## AlN (P63mc), ordered alloy with B on 1 of 8 Al sites, wurtzite structure, neutral Al7BN8 cell of symmetry P3m1, in tension along [0001], other stresses relaxed
RPBE results
remark: not checked against measurements; earlier instabilities weren't tested
relative change in ideal tensile strength (ITS) compared with the undoped material: -30.7 %